crystal & symmetry & system & theory & remark & ΔE_f [eV] \\
\hline
orthorhombic RhWNb14 & Cmmm & neutral Vac_Nb center (site 2 of 6), 32-atom cell, from the pure elements & DFT (PBEsol) & - & 3.0 \\
Ga7AlTeSe7 & P3m1 & neutral Se vacancy (site 6 of 7), 48-atom cell, from the pure elements & rVV10 & - & 2.7 \\
hexagonal GaZn2Rh & P6_3/mmc & neutral C_i center, 32-atom cell, from the pure elements & r2SCAN meta-GGA & doubtful & 1.9 \\
orthorhombic Al12WNb2Ti & Cmm2 & neutral Ti_Al center (next to 8 Al, 2 Ti and 2 W), 48-atom cell, from the pure elements & r²SCAN-L & doubtful: it includes the strain energy of another functional's geometry & 0.7 \\